Calculated properties

Crystal	Space group	System	Method	Result
Ca₄InO₅	I4/m	(310)-oriented surface, terminated by Ca₄InO₅ over Ca₄InO₅	r2SCAN meta-GGA	In surface-atom displacement along the outward normal, referenced to the slab center 0.76 Å
LiCa2InGe2	Pnma	(100) surface, ending in LiCa over CaIn	r2SCAN meta-GGA	Li surface-atom displacement along the outward normal, referenced to the slab center -0.17 Å; Ca surface-atom displacement along the outward normal, referenced to the slab center -0.13 Å
Mo2C	Pnnm	(100) surface, ending in half a plane of C over 2 Mo	r2SCAN meta-GGA	C surface-atom displacement along the outward normal, referenced to the slab center -0.30 Å
Bi3PtO7	C2221	(110) surface, ending in 2 Bi over 2 O	r2SCAN meta-GGA	Bi surface-atom displacement along the outward normal, referenced to the slab center -0.23 Å